DFT results

AgLiMnAsTe₄ (space group I-4) was studied in LDA, where its D(E) averaged from about 0.2 eV below to about 0.2 eV above EF equals 0.245 states/eV per atom, its electron spin polarization in an energy window around EF equals 42.66 % and its largest single-site spin moment (m_max) equals 3.874 μ_B.
Within LDA, Co₃Ga₂Sn₂ (space group R-3m) is found to have a D(E) averaged from about 0.2 eV below to about 0.2 eV above EF of 0.408 states/eV per atom.
Pt₄Pd₅ (space group I4/mmm) (at 6 GPa) was studied in mTASK, where its D(E) averaged from about 0.2 eV below to about 0.2 eV above EF equals 1.230 states/eV per atom.
Within vdW-DF3-opt1, Sc2Pt6B (space group Fm-3m) is found to have a D(E) averaged from about 0.2 eV below to about 0.2 eV above EF of 0.717 states/eV per atom.
Within HSE, Hf₂ZnAl (space group P4/mmm) is found to have a D(E) averaged from about 0.2 eV below to about 0.2 eV above EF of 0.711 states/eV per atom and a Fermi velocity averaged over the Fermi surface of 3.727 10⁵ m/s.
InNi4Ga3 (space group R-3m) (+4.5% uniaxial strain along [11-20]) was studied in LDA, where its D(E) averaged from about 0.2 eV below to about 0.2 eV above EF equals 0.443 states/eV per atom.
Within r²SCAN+rVV10, Zr₃PdNiCuAl₃ (space group P-6) (biaxially strained by +1.5% in the (11-20) plane) is found to have a D(E) averaged from about 0.2 eV below to about 0.2 eV above EF of 0.548 states/eV per atom, a total energy per atom referenced to zero strain of 5.115 meV atom⁻¹ and a mean in-plane stress σ∥ (positive = tensile) of 3.106 GPa.
Within optB88-vdW, WZn₆ (space group Fm-3m) is found to have a D(E) averaged from about 0.2 eV below to about 0.2 eV above EF of 0.556 states/eV per atom, a modulus of rigidity (Hill average) of 62.33 GPa, a Young's modulus (Voigt–Reuss–Hill average) of 158.2 GPa, an elastic constant C11 of 167.6 GPa, an elastic constant C12 of 87.15 GPa and an elastic constant C44 of 83.58 GPa.
Within LDA, RhNi₂Cu₂Al₅ (space group P4mm) is found to have a D(E) averaged from about 0.2 eV below to about 0.2 eV above EF of 0.347 states/eV per atom.
Within rev-vdW-DF2, AuHSe (space group P-1) is found to have a D(E) averaged from about 0.2 eV below to about 0.2 eV above EF of 0.467 states/eV per atom, a modulus of rigidity (Hill average) of 6.80 GPa, a Young's modulus (Voigt–Reuss–Hill average) of 17.63 GPa and a VRH Poisson's ratio of 0.296.
MoNb₂C (space group Cmcm) was studied in GGA-PBEsol, where its D(E) averaged from about 0.2 eV below to about 0.2 eV above EF equals 0.699 states/eV per atom.
ReF6 (space group R-3) was studied in r²SCAN, where its D(E) averaged from about 0.2 eV below to about 0.2 eV above EF equals 0.774 states/eV per atom, its electron spin polarization in an energy window around EF equals 100 % and its largest single-site spin moment (m_max) equals 0.554 μ_B.
Within GGA-PBEsol, PtNi₂Ge₄ (space group R-3m) is found to have a D(E) averaged from about 0.2 eV below to about 0.2 eV above EF of 0.340 states/eV per atom.
Within r²SCAN, Ta₂Mn₃Al (space group P4/mmm) is found to have a D(E) averaged from about 0.2 eV below to about 0.2 eV above EF of 0.442 states/eV per atom, an electron spin polarization in an energy window around EF of -5.17 % and a largest single-site spin moment (m_max) of 3.281 μ_B.
Na₂AlF₆ (space group P-3m1) (at 15 GPa) was studied in GGA-PBEsol, where its D(E) averaged from about 0.2 eV below to about 0.2 eV above EF equals 0.914 states/eV per atom, its modulus of rigidity (Hill average) equals 35.14 GPa, its Young's modulus (Voigt–Reuss–Hill average) equals 95.98 GPa, its elastic constant C11 equals 179.9 GPa, its elastic constant C12 equals 95.95 GPa and its elastic constant C13 equals 92.85 GPa.
Within LAK, B19 MoRh (space group Pmma) is found to have a D(E) averaged from about 0.2 eV below to about 0.2 eV above EF of 0.782 states/eV per atom and a Fermi velocity averaged over the Fermi surface of 5.227 10⁵ m/s.